compound	system	functional	remark	result
amorphous SiO₂ (4.1 OH/nm²)	etch step (*O)2SiF2 + HF(g) → (*O)SiF3 + *OH (HF breaking the Si-O back bond), at a site where one Si atom starts bonded to F at 1.58, F at 1.58, O at 1.59, O at 1.61 Å, 1.45 nm² cell	r2SCAN+rVV10	one patch of a glass that a learned potential made; one site of one small amorphous model; the surface is metastable, as it has a lower form	Bader charge of the reacting O atom at the transition state -1.59 e; Bader charge of the reacting Si atom at the transition state 3.37 e; Bader charge of the reacting F atom at the transition state -0.80 e; Bader charge of the reacting H atom at the transition state 0.69 e
hydroxylated α-Al2O3(0001), with 15.3 bridging OH per nm²	reaction O-H* + O-MoF5* → (O)2MoF4* + HF (later ligand exchange; following O-H* + MoF6 → O-MoF5* + HF; the grafted Mo is bonded to one O of the surface), 1.37 nm² cell	r2SCAN+rVV10	-	Bader charge of the reacting O atom at the transition state -1.30 e; Bader charge of the reacting H atom at the transition state 0.69 e; Bader charge of the reacting Mo atom at the transition state 3.04 e; Bader charge of the reacting F atom at the transition state -0.71 e